Calculated properties

crystal  space group  system  theory  calculated smallest valence-to-conduction band gap at the same k-point [eV]
InGa5Se4S2  Cm  -  HSE06@PBE  1.611
Al$_{2}$PAs  R3m  +1.5% (11$\bar{2}$0) biaxial strain  HSE06@PBE  2.829